First-principles data

Within PBEsol, Cu4Co3 (11-20) (R3m, rhombohedral) (film 6.2 angstroms in thickness) is found to have a surface energy per unit area of 2.3 J/m2.
Within r²SCAN, a neutral yttrium vacancy in Zr3YN4 (Pm-3m, cubic) (32-atom supercell) is found to have a mean outward relaxation of the nearest neighbours around the defect of 0.024 Å and a maximum atomic displacement in the host lattice of 0.086 Å.
AlLa2Mg (110) (Fm-3m, cubic) (film 5.4 angstroms in thickness) was studied in HSE06, where its near-Fermi-level density of states (DOS, window half-width ≈ 0.2 eV) equals 1.264 states/eV per atom.
Within PBEsol, neutral nickel on the iridium site (next to 12 Ir) in NiIr3 (P-6m2, hexagonal) (supercell of 36 atoms, under iridium-rich conditions) is found to have a formation energy E_f of -0.3 eV.
A neutral iodine vacancy (1-fold site) in H2Pb3O3I2 (P-1, triclinic) (40-atom supercell) was studied in r2SCAN+rVV10, where its total spin magnetic moment of the cell equals 1 μB and its largest local spin magnetic moment μ_spin equals 0.120 μB.
Germanium replacing carbon (next to 3 Nb and 1 Si) in Mo2NbSiC4 (P3m1, trigonal) (sublattice concentration 1/16) was studied in OFR2 (remark: doubtful: it includes the strain energy of another functional's geometry), where its substitution energy E_sub equals 2.0 eV.
VCaAs2O8 (100) (C2/m, monoclinic) (film 8.0 angstroms in thickness) was studied in HSE06, where its largest local spin magnetic moment μ_spin equals 0.317 μB.
A (100)-cut slab of SnPd2Ti (approximately 8 Å in thickness, {110}-oriented in the parent tetragonal frame, platinum in place of the outermost palladium) was studied in HSE06, where its work function φ equals 4.4 eV.